Calculated properties

Ca₂VO₄ in No. 227 was studied in HSE06 with independent particles, where its independent-particle optical dielectric constant from the HSE06 band structure equals 3.58 and its HSE06 absorption coefficient at 193 nm equals 28.46 per μm.

Within DFT (r2SCAN), Sc2ZnN in Cmcm is found to have a phonon-limited resistivity along the most conductive direction at 300 K of 18.11 μΩ-cm.